PBEsol+D3 run on SnS2, sheet, two layers, parallel, S over Sn finished: conduction band minimum below the vacuum level = 5.53 eV
rev-vdW-DF2 run on SnBiSbS4, sheet, two layers, parallel, S over Sb (remark: doubtful) finished: conduction band minimum below the vacuum level = 5.34 eV
HSE06 run on ordered Sn₀.₂₅Si₀.₇₅ (space group P3m1, no. 156) finished: theoretical energy gap = 0.56 eV
LDA run on Ag2YInTe4 (space group P2221), 2 + 2 superlattice finished: directional harmonic mean hole mass ⟨1/mh*⟩⁻¹ = 0.373 mₑ
LDA run on SnBiSbTe₄, two-dimensional crystal finished: ΔEf = -0.16 eV atom⁻¹
PBE+D3(BJ) run on HfSeTe, two-dimensional crystal, two monolayers in the same orientation, tellurium above hafnium finished: DOS near EF (about ±0.2 eV) = 0.216 states/eV per atom, interlayer binding energy of the bilayer = 0.389 J/m^2
mBJ run on half-Heusler ZrNiGe (space group F-43m) finished: conduction-band effective mass = 0.65 mₑ
MACE-MPA-0 (machine-learned potential) run on Ba₂CuO₂Te (space group P4/mmm, no. 123) finished: ΔEf = -1.77 eV atom⁻¹
PBE run on Mn₂NiCuBi₂ (space group P4̄m2, no. 115) finished: magnetic moment per atom = 1.47 μ_B/atom
PBE run on Mg₃In₃Si₂ (space group Pm, no. 6) finished: volume per atom = 22.9 Å3/atom
PBE run on MgCdZn₂O₄ (space group P4/mmm, no. 123), (1+1) SL (remark: doubtful: the gap is so narrow that the bands may be inverted) finished: directional harmonic mean hole mass ⟨1/mh*⟩⁻¹ = 0.643 mₑ
r²SCAN+rVV10 run on Fe2Co3Ni3 (space group P-4m2) (remark: doubtful: it includes the strain energy of another functional's geometry) finished: ΔEf = -0.08 eV atom⁻¹
PBEsol run on Al2NP (space group R3m) (remark: doubtful: it includes the strain energy of another functional's geometry) finished: ΔEf = -0.69 eV atom⁻¹
PBEsol+D3(BJ) run on CuAl₂S₄, two-dimensional crystal, two stacked monolayers, same orientation, sulfur above deeper-lying sulfur finished: DOS near EF (about ±0.2 eV) = 0.321 states/eV per atom, interlayer binding energy of the bilayer = 0.984 J/m^2
LDA run on MoSe2, sheet, two layers, parallel, Se over Se finished: interlayer binding energy of the bilayer = 0.085 J/m^2
MACE-MPA-0 (machine-learned potential) run on Hf₂Ti₂CN (space group P2, no. 3), (2+2) SL finished: ΔEf = -0.95 eV atom⁻¹
PW91 run on CuNiMnIn (space group P4/nmm, no. 129), (1+1) SL finished: magnetic moment per atom = 0.96 μ_B/atom
LDA run on Li₂SrTaNbO₇ (space group I4mm, no. 107), (1+1) SL (remark: doubtful: it includes the strain energy of another functional's geometry) finished: ΔEf = -3.08 eV atom⁻¹
PBE run on CoNiSSe (space group P6̄m2, no. 187), (4+4) SL finished: DOS near EF (about ±0.4 eV) = 0.863 states/eV per atom
PBEsol+D3(BJ) run on YbRbSSe (space group R3m) (remark: doubtful: it includes the strain energy of another functional's geometry) finished: ΔEf = -1.42 eV atom⁻¹
HSE06 run on SnGeTeSe (space group Pm, no. 6) finished: theoretical energy gap = 0.49 eV
SevenNet-l3i5 (machine-learned potential) run on Sc₂TaNbRu₂Fe₂ (space group P4mm, no. 99), (1+1) SL finished: stiffness matrix element C44 = 41.60 GPa
rev-vdW-DF2 run on In₂GaSe₄, two-dimensional crystal finished: DOS near EF (about ±0.2 eV) = 0.438 states/eV per atom
PET-MAD-S 1.6 (machine-learned potential) run on InGaAl₂AsP₂Sb (space group Pm, no. 6), (1+1) SL finished: shear modulus (VRH average) = 33.61 GPa, modulus of elasticity (Hill average) = 85.70 GPa, frequency of the highest optical mode at Γ in the computed cell = 403.6 cm⁻¹, polycrystalline Poisson's ratio ν (Hill average) = 0.275, Vickers hardness (empirical model) = 5.076 GPa, vL (polycrystal) = 5.064 km s⁻¹